Q: What does optB88-vdW give for NbMoSe₂S₂ [P6̄m2] (2:2 superlattice) (remark: doubtful: it includes the strain energy of another functional's geometry)?
A: The heat of formation is -0.95 eV per atom.

Task: estimate the r2SCAN result for Pb₄S₂SeTe [Pm] (remark: doubtful: it includes the strain energy of another functional's geometry).
Answer: heat of formation -0.58 eV per atom

Task: estimate the PBEsol result for Fe₂Co₃Pt₃ [P4̄m2] (remark: doubtful: it includes the strain energy of another functional's geometry).
Answer: heat of formation -0.11 eV per atom

Q: What does PBE+D3(BJ) give for NbSTe [R3m]?
A: The heat of formation is -0.80 eV per atom.

Task: estimate the PBE result for ScVAl₂Sb₂ [F222].
Answer: heat of formation -0.17 eV per atom

Task: estimate the PBE result for Mg₃In₃SiGe [Pm] (1:1 superlattice).
Answer: heat of formation 0.03 eV per atom

Task: estimate the PBE result for Sc2AlGaN4 [Cm] (1 + 1 superlattice) (remark: doubtful: it includes the strain energy of another functional's geometry).
Answer: heat of formation -1.17 eV per atom

Task: estimate the PBEsol result for Ni₂MnFe [P6̄m2] (4:4 superlattice).
Answer: heat of formation 0.03 eV per atom

Q: What does LDA give for a two-dimensional crystal of TiTe₂ (remark: doubtful: it includes the strain energy of another functional's geometry)?
A: The heat of formation is -0.63 eV per atom.

Q: What does LDA give for BaSrZr2O6 [P4/mmm] (1 + 1 superlattice) (remark: doubtful: it includes the strain energy of another functional's geometry)?
A: The heat of formation is -3.66 eV per atom.

Task: estimate the PET-OMat-S (machine-learned potential) result for Hf₂TaNbC₂N₂ [R3m] (1:1 superlattice).
Answer: heat of formation -1.15 eV per atom

Q: What does PBEsol give for AlBP2 [P3m1]?
A: The heat of formation is -0.20 eV per atom.

Q: What does PBE+D3(BJ) give for WMoSe2S2 [P3m1] (4 + 4 superlattice)?
A: The heat of formation is -0.78 eV per atom.

Task: estimate the LDA result for In₃GaTeSeS₂ [P3m1] (1:1 superlattice) (remark: doubtful: it includes the strain energy of another functional's geometry).
Answer: heat of formation -0.51 eV per atom

Task: estimate the PET-MAD-S 1.6 (machine-learned potential) result for LiCuF₂ [P6₃/mmc].
Answer: heat of formation -2.10 eV per atom

Task: estimate the r2SCAN result for a sheet of CoCl2 (remark: doubtful: it includes the strain energy of another functional's geometry).
Answer: heat of formation -1.02 eV per atom

Q: What does PBE+D3(BJ) give for TaWSe2S2 [P-6m2] (2 + 2 superlattice)?
A: The heat of formation is -0.88 eV per atom.

Q: What does r2SCAN give for NbMoSSe₃ [Pmm2] (remark: doubtful: it includes the strain energy of another functional's geometry)?
A: The heat of formation is -0.92 eV per atom.

Q: What does rSCAN give for Fe₄MnPtPd₂ [Pmmm] (1:1 superlattice) (remark: doubtful: it includes the strain energy of another functional's geometry)?
A: The heat of formation is -0.08 eV per atom.

Task: estimate the optB88-vdW result for C15 HfNi₂ [Fd3̄m] (remark: doubtful: it includes the strain energy of another functional's geometry).
Answer: heat of formation -0.49 eV per atom

Q: What does PET-OMat-S (machine-learned potential) give for a two-dimensional crystal of VSSe (remark: doubtful: it includes the strain energy of another functional's geometry)?
A: The heat of formation is -0.78 eV per atom.

Q: What does PBE+D3(BJ) give for a two-dimensional crystal of Sb₂SSeTe?
A: The heat of formation is -0.16 eV per atom.

Task: estimate the PBE result for In₄AsPSb₂ [P4̄2m] (1:1 superlattice).
Answer: heat of formation -0.14 eV per atom

Task: estimate the PBE result for Cu2TlInSe4 [I-4].
Answer: heat of formation -0.34 eV per atom